Computed values

compound, space group, system, experiment, method, remark, CBM depth below vacuum [eV]
CdZnTe2, "Cm, monoclinic", "(30-1) surface plane, terminated by CdTe (out of CdZnTe2), with CdZnTe2 beneath, from the bulk band edges", -, hybrid DFT (HSE06), -, 3.8
AlRuO4, "P2_1/c, monoclinic", "(010) surface plane, terminated by 2 O, with AlRu beneath, from the bulk band edges", -, DFT (r2SCAN), -, 6.8
TmNiBi, "F-43m, cubic", "(100) surface plane, terminated by a half-occupied layer of Ni, with TmBi beneath, from the bulk band edges", -, hybrid DFT (HSE06), 4f levels left out, 3.3
BaNi4O8, "R-3m, rhombohedral", "(01-15) surface plane, terminated by 2 O, with BaNi2 beneath, from the bulk band edges", -, DFT (r2SCAN), -, 3.9
DyAsTe, "Pnma, orthorhombic", "(101) surface plane, DyTe-terminated, with Te beneath, from the bulk band edges", -, hybrid DFT (HSE06), 4f levels left out, 3.8
NiCoCr4S8, "F-43m, cubic", "(110) surface plane, NiCoCr2S4-terminated, with 2 S beneath, from the bulk band edges", -, hybrid DFT (HSE06), -, 5.0
olivine-type CaYGaO4, -, "(100) surface plane, O-terminated, with 2 Ca beneath, from the bulk band edges", -, DFT (r2SCAN), -, 1.3
CoSn(BO3)2, "R-3, rhombohedral", "(01-12) surface plane, terminated by a half-occupied layer of O, with a half-occupied layer of B2O2, a half-occupied layer of O and CoSn beneath, from the bulk band edges", -, hybrid DFT (HSE06), -, 3.8
C12H6Br2Cu2FeN8, "C2/c, monoclinic", "(100) surface plane, Cu-terminated, with C beneath, from the bulk band edges", -, r2SCAN+rVV10, -, 3.9
BaGe(AsO4)2, "C2/m, monoclinic", "(001) surface plane, terminated by a half-occupied layer of Ba, with O beneath, from the bulk band edges", -, hybrid DFT (HSE06), -, 0.2
β-Li3TaO4, "C2/c, monoclinic", "(010) surface plane, Li3O3-terminated, with TaO beneath, from the bulk band edges", -, DFT (r2SCAN), -, 1.4
BaSbSe2F, P-1, "(001) surface, ending in Se over Sb2Se, from the bulk band edges", -, r2SCAN+rVV10, -, 4.3
Bi2Pd(SeO3)4, "P2_1/c, monoclinic", "(100) surface plane, O-terminated, with BiO beneath, from the bulk band edges", -, DFT (r2SCAN), -, 4.3
LaAsTe, Pnma, "(101) surface, ending in LaTe over Te, from the bulk band edges", -, hybrid DFT (HSE06), -, 3.7
orthorhombic ZnGeN2, -, "(110) surface plane, ZnN-terminated, with Zn beneath, from the bulk band edges", -, hybrid DFT (HSE06), -, 3.9
Cu2HgSiSe4, "I-42m, tetragonal", "(101) surface plane, terminated by a half-occupied layer of Hg, with Se beneath, from the bulk band edges", -, hybrid DFT (HSE06), -, 4.4
α-VO(TeO3), -, "(010) surface plane, O-terminated, with V, Te and O beneath, from the bulk band edges", -, r2SCAN+U, -, 5.2
B1 PbSe, -, "(210) surface plane, terminated by a half-occupied layer of PbSe, with PbSe beneath, from the bulk band edges", PbSe (Fm-3m): electron affinity = 4.2 eV, hybrid DFT (HSE06), -, 3.9
Cd2GeSiP4, "I-4, tetragonal", "(001) surface plane, terminated by a half-occupied layer of P, with CdGe beneath, from the bulk band edges", -, hybrid DFT (HSE06), -, 3.8
C4H8Li2O8, P-1, "(012) surface, ending in CHO2 over LiC2H3O, from the bulk band edges", -, hybrid DFT (HSE06), -, 1.7
LSO (Lu2SiO5), -, "(10-1) surface plane, O-terminated, with O and Lu beneath, from the bulk band edges", -, hybrid DFT (HSE06), -, 2.1
Nb2Rh2GaSb, "I-42d, tetragonal", "(001) surface plane, terminated by 2 Rh, with Nb2GaSb beneath, from the bulk band edges", -, hybrid DFT (HSE06), -, 3.8
Bi3AsS6, "P2_1/m, monoclinic", "(10-2) surface plane, S-terminated, with S and BiAsS2 beneath, from the bulk band edges", -, r2SCAN+rVV10, -, 5.1
ZrS, I41md, "(101) surface, ending in half a plane of S over S and Zr, from the bulk band edges", -, DFT (r2SCAN), -, 4.6
RuAsTe, "P2_1/c, monoclinic", "(001) surface plane, Te-terminated, with As beneath, from the bulk band edges", -, DFT (r2SCAN), -, 4.0
BaGa2O4, "P6_322, hexagonal", "(10-10) surface plane, Ga2O3-terminated, with Ga2O3 beneath, from the bulk band edges", -, DFT (r2SCAN), -, 3.4
BaTe2, "I4/mcm, tetragonal", "(112) surface plane, Te-terminated, with Ba2Te2 beneath, from the bulk band edges", -, r2SCAN+rVV10, -, 3.2
AlGeP, "P3m1, trigonal", "(11-20) surface plane, AlGeP-terminated, with AlGeP beneath, from the bulk band edges", -, DFT (r2SCAN), -, 4.0
cubic HgF2, -, "(111) surface plane, F-terminated, with Hg beneath, from the bulk band edges", -, DFT (r2SCAN), -, 6.9
MnTiS4, P2/m, "(001) surface, ending in 2 S over MnTi, from the bulk band edges", -, r2SCAN+rVV10, -, 5.7
spinel ZnCr2S4, Fd-3m, "(100) surface, ending in half a plane of Zn over 2 S, from the bulk band edges", -, DFT (r2SCAN), -, 5.3
BaBi2O6, "Fddd, orthorhombic", "(111) surface plane, O-terminated, with Ba beneath, from the bulk band edges", -, DFT (r2SCAN), -, 5.3